When Co1 Ga1 Rh1 Ta1 in F-43m is calculated with r2SCAN, the saturation magnetization is 0.41 T and the Fermi-level spin polarization is 100 %.